First-principles data

compound; symmetry; system; theory; remark; result
gaseous VS⁻; -; triplet, anion of: vanadium monosulfide; ωB97X-D3(BJ); a ground state's spin is unsure; "zero-point energy E_ZP 0.031 eV; harmonic wave number ν̃_harm 500 cm^-1"
monoclinic P21/c ZrO2 with 6.25% cation-site Zn doping and 3.12% of O sites vacant for charge compensation; -; no applied stress, one SQS realization with cell contents Zr30Zn2O62; DFT (PBEsol); -; "direction-averaged clamped-strain static permittivity 20.1; lowest principal clamped static permittivity ε^S 16.9; intermediate principal value of the clamped static dielectric tensor 21.1; highest principal component of the static clamped-strain permittivity 22.3"
unsupported (111) nanosheet comprising 5 cationic layers of orthorhombic Pca21-HfO2; -; polar direction c, strained -1.5% along both in-plane directions, compensating ions added per 44 Å² cell: 1 OH⁻ on the positive side, 1 H⁺ on the negative side; r2SCAN+rVV10; not checked against measurements; "surface energy γ (mean of both faces, relative to the equally strained crystal and free H2O at 0 K) 1.19 J m⁻²; energy relative to the bulk monoclinic (P21/c) phase without strain and free H2O at 0 K 389.3 meV per cation; E_rel of the parent bulk at equal strain (ref. unstrained bulk m-phase, P21/c) 65.5 meV per cation; H2O uptake energy of the bare film, normalised to the number of charge pairs placed on its faces (negative if favourable) -2.822 eV"
amorphous InGaZnO4 generated with a cooling rate of 270 K/ps; -; "O atom (bonded to 2 In and 2 Zn; 3.69 Å from the defect) at interstitial H (charge +1; as a hydroxyl; nearest metals Zn at 2.5 Å, Ga at 2.6 Å, In at 2.6 Å, Zn at 2.9 Å and In at 3.1 Å)"; r2SCAN meta-GGA; "not checked against measurements; a learned potential made the glass; without the cell's charged background, about 0.2 eV higher per unit of positive charge; with the core hole its sign may differ"; "O 1s binding energy shift in the initial-state approximation, relative to the O mean in the pristine film 0.28 eV; defect-induced initial-state shift in the O 1s binding energy of the same atom 0.20 eV"
a-SiO2 (4.1 OH/nm²); -; reaction O-H* + Ru(tmm)(CO)3 → O-Ru(CO)3(tmm·H)* (Ru(tmm)(CO)3 = tricarbonyl(trimethylenemethane)ruthenium), supercell area 1.45 nm², p_gas = 10 Pa; transition-state theory on HSE06-D3(BJ)//r2SCAN+rVV10; "r2SCAN+rVV10 missed its lab check on sticking probabilities; one patch of a glass that a learned potential made; the product can fall back, so it assumes a further step that takes 1 s; the reference surface relaxed to a lower form; the slab has a lower form"; "log₁₀ of the net reaction rate per surface site (s⁻¹) at 150 °C, side reactions ignored -3.0; log₁₀ of the net reaction rate per surface site (s⁻¹) at 250 °C, side reactions ignored -4.9; log₁₀ of the net reaction rate per surface site (s⁻¹) at 350 °C, side reactions ignored -6.4; log₁₀ of the net reaction rate per surface site (s⁻¹) at 450 °C, side reactions ignored -7.5"
triclinic ordered Hf0.5Zr0.5O2; P-1, triclinic; Sb substitutional on Zr, chemically ordered alloy; HSE06 hybrid DFT; -; "shortest Sb–O bond length, q = +1 1.96 angstrom; Δr(Sb) from the lattice site, q = +1 0.14 angstrom; shortest Sb–O bond length, q = -1 2.04 angstrom; Δr(Sb) from the lattice site, q = -1 0.17 angstrom"
freestanding monolayer h-BN with Sb substituted at the N site; -; -; HSE06 hybrid DFT; "depends on the cell's size; a lower bound, as the guest's own compounds aren't counted; not checked against measurements"; "neutral defect formation energy under B-rich conditions, with μ_Sb referenced to solid Sb 3.63 eV; neutral defect formation energy under N-rich conditions, with μ_Sb referenced to solid Sb 6.30 eV"
wurtzite AlN with Zn on 16.7% of the cation sites and Si on 16.7% of the cation sites; -; (0001) film at -1% biaxial strain, one quasi-random Al32Zn8Si8N48 cell; r2SCAN meta-GGA; not checked against measurements; "cell length a 3.072 angstrom; cell parameter c 5.032 angstrom"
surface Zr vacancy on L1_2-Al3Zr(100) with Al/Zr termination; -; unreconstructed surface, lowest-energy termination; r2SCAN + transition-state theory with r2SCAN vibrations; "this method missed its lab check on pure metals' adatoms; may include the magnetism of the slab's underside; uses lower magnetic states in which it wasn't relaxed; an unusually large prefactor, for which the harmonic approximation is untested"; "common logarithm of the diffusion coefficient of the individual defect in cm²/s at 300 °C -26.0; log10 of the surface-layer thickness–diffusivity product for mass transport (δD, cm^3 s^-1), 100 °C, at exact stoichiometry -56.5; log10 of the surface-layer thickness–diffusivity product for mass transport (δD, cm^3 s^-1), 300 °C, at exact stoichiometry -39.1; log10 of the surface-layer thickness–diffusivity product for mass transport (δD, cm^3 s^-1), 400 °C, at exact stoichiometry -34.2"
gas-phase dissociative electron attachment e⁻ + SiF2(OMe) → SiF2⁻ + OCH3; -; -; r2SCAN-D4//ωB97X-D3(BJ); not checked against measurements; thermodynamic energy threshold E_thr at 0 K 2.47 eV
single nitrogen atom substituted into the copper lattice 3.7 Å beneath the (110) face; -; structural relaxation displaces nitrogen from the site; rev-vdW-DF2; this method missed its lab check on pure metals; substitutional incorporation energy (N source: gaseous NH3 minus 3/2 H2, Cu sink: crystalline Cu) 3.49 eV
Cu2O(100) with bridging OH at an areal density of 5.6/nm², standing in for copper's native oxide; -; Mo(CO)6 adsorbed, supercell area 1.43 nm², p_gas = 10 Pa; transition-state theory on r2SCAN+rVV10; not checked against measurements; log10 of the equilibrium fractional coverage by the intact molecule at 250 °C, ignoring reactions -8.3
La on Al's site in a stack of amorphous Al2O3 between TaN(001) electrodes with 4.8 more O per nm²; -; distance 2.6 Å to the electrode's outermost atomic plane, interface 1, bonds to 4 O, 8.0×10¹³ cm⁻²; LAK; "one site in one model; includes a wider rearrangement of the stack; not checked against measurements"; formation energy at the electrode's Fermi level (against double hcp La and fcc Al) -0.84 eV
bare Co(0001) slab; -; reaction Mo(C6H6)2 → Mo(C6H6)* + C6H6*, lateral cell area: 0.84 nm²; RPBE//r2SCAN+rVV10; "not checked against measurements; a structure isn't fully relaxed"; ΔE, separated reactants → adsorbed products, annealed surface 0.04 eV
product complex of the gas-phase ligand exchange Ti(N(CH3)2)3Cp + BH3 → TiH(N(CH3)2)2Cp + BH2N(CH3)2; -; spin multiplicity 1; PBE0-D3(BJ)//ωB97X-D3(BJ); not checked against measurements; relative enthalpy at 298 K (vs. separated reactants) -173.6 kJ mol⁻¹
diamond-cubic germanium; -; interstitial As, defect charge -1, concentration 1e20 cm⁻³, carrier-phonon scattering not included; r2SCAN + T-matrix and Boltzmann transport; "this method missed its lab check on dopants that give free carriers; rough, as an atom is too loosely held to be harmonic"; "mode-averaged phonon-defect scattering rate at ν = 0.5 THz 0.13 ns⁻¹; mode-averaged phonon-defect scattering rate at ν = 1 THz 5.3 ns⁻¹; mode-averaged phonon-defect scattering rate at ν = 1.5 THz 29 ns⁻¹; mode-averaged phonon-defect scattering rate at ν = 2 THz 120 ns⁻¹; mode-averaged phonon-defect scattering rate at ν = 3 THz 92 ns⁻¹; mode-averaged phonon-defect scattering rate at ν = 4 THz 35 ns⁻¹"
hydrogen-terminated silicon (100)-(2×1) with one hydrogen atom at each end of every dimer; -; "band of the symmetric Al-C stretch of CH3 bonded to Al (mixed with the rock of CH3 bonded to Al; one mode per cell) at the reacting site after the step Si-H* + AlMe3 → Si-AlMe2* + CH4, lateral cell size 1.2 nm²"; rev-vdW-DF2; the product may have lower forms; average interatomic distance in the bonds that stretch 1.964 angstrom
amorphous multicomponent oxide with In, Ga and Zn cations in a mole ratio of 2:1:1; -; "nearest metal to an H on metal at an O vacancy holding one H (charge -1; with two electrons trapped on metals)"; LAK ΔSCF on r2SCAN geometries; "not checked against measurements; a learned potential made the glass; most sites may ionize in a larger cell; some sites include a lasting rearrangement of the glass; most sites are probably less stable than at charge +1"; "1-sigma scatter of the In 3d core-electron binding energy shift (ΔCEBE) across 4 sites where the atom concerned is indium 0.21 eV; 1-sigma scatter of the Zn 2p core-electron binding energy shift (ΔCEBE) across 6 sites where the atom concerned is zinc 0.17 eV"
gaseous SiH2(OiPr); -; name: dihydrido(isopropoxo)silicon; r2SCAN-D4//ωB97X-D3(BJ); not checked against measurements; "vertical IE 7.88 eV; adiabatic ionization energy 6.92 eV; electron affinity at the fixed neutral geometry 0.41 eV; adiabatic electron affinity EA_ad 1.15 eV; VDE of the anion 1.84 eV"
gaseous FeMe2; -; name: dimethyliron; ωB97M-V//ωB97X-D3(BJ); -; ground state multiplicity M 5
an isolated pair of neutral B and Ar atoms; -; lowest electronic state found, positive if the Ar end is positive; scalar-relativistic r2SCAN; -; "dipole moment at a separation of 2.2 Å 2.07 D; dipole moment at a separation of 2.4 Å 1.43 D; dipole moment at a separation of 2.6 Å 0.95 D; dipole moment at a separation of 2.8 Å 0.62 D; dipole moment at a separation of 3 Å 0.40 D"
anatase cell of 12 TiO2 units in which gadolinium replaces 2 of the titanium atoms and 1 oxygen atom is missing; -; most stable arrangement identified, P1 cell fully relaxed at 0 GPa; DFT (PBEsol); "not checked against measurements; the anatase cell is partly reconstructed"; "wavenumber of the lowest-lying optic mode at the Brillouin-zone centre (35-atom cell, no LO–TO splitting) 72 cm^-1; highest long-wavelength optical phonon frequency (35-atom cell, no longitudinal-transverse splitting) 870 cm^-1"
Be-Ge co-doped wurtzite AlN with 12.5% Be and 12.5% Ge on the cation sites; -; cell and ions relaxed to zero stress, one Al36Be6Ge6N48 SQS cell, single ferroelectric domain; r2SCAN+rVV10; this method missed its lab check; "piezoelectric charge constant d33 4.3 pm/V; piezoelectric charge constant d31 -1.8 pm/V; piezoelectric charge constant d15 -2.3 pm/V; effective piezoelectric coefficient d33,f of a clamped film along c 3.34 pm/V"
elementary step cyclo[C(CH2CH3)CH2CH2CH2CH2CH]* → cyclo[C(CH2CH3)CH2CH2CH2CHCH]* + H* on the Mo(111) surface; -; -; r2SCAN+rVV10//rev-vdW-DF2; the same calculation in rev-vdW-DF2 missed its lab check; "forward activation barrier from the adsorbed reactant 0.16 eV; transition-state energy relative to the gas-phase reactant -1.63 eV"